Simulation summary

IrMgSbS$_{3}$ (P2$_{1}$)
functional: DD-r2SCANH with spin-orbit coupling
calculated band gap: 1.75 eV

MgSi2O5 (P-1)
functional: r²SCAN
calculated band gap: 5.65 eV

VO2F (Cc)
functional: HSE06
calculated band gap: 2.98 eV

ScYCa$_{4}$N$_{4}$ (P2/m)
functional: r²SCAN
calculated band gap: 0.00 eV

Al$_{2}$BeGeN$_{4}$ (Pmn2$_{1}$)
functional: evGW0
calculated band gap: 6.07 eV

RuNb$_{4}$Ge$_{3}$ (I4/mcm)
functional: r²SCAN
calculated band gap: 0.00 eV

SnAu$_{2}$BaTe$_{4}$ (C222$_{1}$)
functional: r²SCAN
calculated band gap: 0.68 eV

In$_{2}$PtSe$_{4}$ (I4/m)
functional: r2SCAN+rVV10
calculated band gap: 1.97 eV

Lu$_{4}$Li$_{4}$Na$_{2}$O$_{9}$ (C2/m)
functional: HSE06
calculated band gap: 4.72 eV

V$_{2}$LuLaO$_{6}$ (Pmn2$_{1}$)
functional: r2SCAN+U
calculated band gap: 1.37 eV

RuBa$_{2}$O$_{5}$ (I4mm)
functional: r²SCAN
calculated band gap: 0.61 eV

ZnAl4P4S (P3m1)
functional: r²SCAN
calculated band gap: 1.34 eV